DFT results

Formula; Space group; System; Functional; Result; measured
Mg2CdPAs; P3m1; -1.2% biaxial strain in the (0001) plane; GGA-PBE; lowest optical phonon at the zone centre (negative if imaginary) 109.5 cm⁻¹; -
Sb2GaPAs2; Imm2; -; PET-OMat-S (machine-learned potential); lowest optical phonon at the zone centre (negative if imaginary) -33.65 cm⁻¹; -
ordered Ge0.5Si0.5O2; Cmmm; ε_biax = +2% in the (001) plane, all other strains zero; GGA-PBEsol; lowest optical phonon at the zone centre (negative if imaginary) 187.6 cm⁻¹; -
InAuS3; C2/c; -; GGA-PBE; lowest optical phonon at the zone centre (negative if imaginary) 35.90 cm⁻¹; -
2H-copper indium oxide; P6_3/mmc; -; r²SCAN; lowest optical phonon at the zone centre (negative if imaginary) 37.27 cm⁻¹; -
antifluorite dimagnesium carbide; -; under uniaxial strain of -3.6% in the [001] direction, other dimensions fixed; GGA-PBEsol; "lowest optical phonon at the zone centre (negative if imaginary) 372.1 cm⁻¹; mean electronic relative permittivity 8.524; long-wavelength refractive index (mean over directions) 2.920"; -
ScBi3O6; P3m1; -; SevenNet-0 (machine-learned potential); lowest optical phonon at the zone centre (negative if imaginary) -71.78 cm⁻¹; -
InGaS2; I222; -; SevenNet-0 (machine-learned potential); lowest optical phonon at the zone centre (negative if imaginary) -74.63 cm⁻¹; -
stishovite (SiO2); P42/mnm; +1.5% uniaxial strain along [100]; GGA-PBEsol; "lowest optical phonon at the zone centre (negative if imaginary) 221.6 cm⁻¹; mean electronic relative permittivity 3.472"; unstrained SiO2 (amorphous): electronic permittivity 2.13 (293 K, square of refractive index)
CuAl2 (copper dialuminide); P-3m1; -; GGA-PBEsol; lowest optical phonon at the zone centre (negative if imaginary) 159.7 cm⁻¹; -
HfZr4TiN6; Pm; -; MACE-MPA-0 (machine-learned potential); lowest optical phonon at the zone centre (negative if imaginary) 100.4 cm⁻¹; -
Ta2HfC2Si; P-3m1; -; MACE-MPA-0 (machine-learned potential); lowest optical phonon at the zone centre (negative if imaginary) 73.05 cm⁻¹; -
HfTa4C5 (tetratantalum hafnium pentacarbide); Immm; -; MACE-MPA-0 (machine-learned potential); lowest optical phonon at the zone centre (negative if imaginary) 92.53 cm⁻¹; -
LiMg2Pt; Fm-3m; -; GGA-PBE; lowest optical phonon at the zone centre (negative if imaginary) 154.2 cm⁻¹; -
GaPtY; P-62m; -; PET-OMat-S (machine-learned potential); lowest optical phonon at the zone centre (negative if imaginary) 73.79 cm⁻¹; -
GeSi2; P-3m1; ε_[1-100] = -1.2%, uniaxial; Tersoff (force field); lowest optical phonon at the zone centre (negative if imaginary) 113.0 cm⁻¹; -
Bi3Te2S; P-3m1; -; PBE+D3; lowest optical phonon at the zone centre (negative if imaginary) 16.69 cm⁻¹; -
rock-salt barium selenide; Fm-3m; +0.75% (001) biaxial strain; GGA-PBEsol; "lowest optical phonon at the zone centre (negative if imaginary) 101.3 cm⁻¹; mean electronic relative permittivity 5.534"; unstrained BaSe (rock-salt, Fm-3m): electronic permittivity 4.97
cinnabar (mercuric sulfide); -; ε_biax = -2.25% in the (10-10) plane, all other strains zero; PBE+D3(BJ); lowest optical phonon at the zone centre (negative if imaginary) 35.99 cm⁻¹; -
Cr4ZrN5; R-3m; -; MACE-MPA-0 (machine-learned potential); lowest optical phonon at the zone centre (negative if imaginary) 74.70 cm⁻¹; -
ordered NaMg0.5Hg0.5; P6_3/mmc; -; vdW-DF-cx; lowest optical phonon at the zone centre (negative if imaginary) 16.19 cm⁻¹; -
AlGaNP; P3m1; +2% (0001) biaxial strain; GGA-PBEsol; lowest optical phonon at the zone centre (negative if imaginary) 114.2 cm⁻¹; -
PbSnS2; P4/mmm; -; GGA-PBE; lowest optical phonon at the zone centre (negative if imaginary) -88.69 cm⁻¹; -
S (sulphur); P3_121; -; GGA-PBEsol; lowest optical phonon at the zone centre (negative if imaginary) 110.6 cm⁻¹; -
Ga2YN3; P-3m1; -; GGA-PBE; lowest optical phonon at the zone centre (negative if imaginary) -170.8 cm⁻¹; -
B2 PdAl; Pm-3m; ε_[110] = +0.8%, uniaxial; PET-OMAD-S (machine-learned potential); lowest optical phonon at the zone centre (negative if imaginary) 230.7 cm⁻¹; -
ordered W0.5Mo0.5S1.75Te0.25; P3m1; -; GFN1-xTB (tight binding); lowest optical phonon at the zone centre (negative if imaginary) 15.57 cm⁻¹; -
chalcopyrite cadmium silicon arsenide; I-42d; -; GGA-PBEsol; lowest optical phonon at the zone centre (negative if imaginary) 44.65 cm⁻¹; -
Al2GaNAs2; P3m1; -; PET-MAD-S 1.6 (machine-learned potential); lowest optical phonon at the zone centre (negative if imaginary) 62.98 cm⁻¹; -
zinc-blende boron phosphide; -; +1.5% (001) biaxial strain; MACE-MPA-0 (machine-learned potential); lowest optical phonon at the zone centre (negative if imaginary) 485.0 cm⁻¹; -
Ge3SSe2; P-3m1; -; LDA; lowest optical phonon at the zone centre (negative if imaginary) -96.48 cm⁻¹; -
NaK5Se3; P-62m; -; GGA-PBEsol; lowest optical phonon at the zone centre (negative if imaginary) -33.78 cm⁻¹; -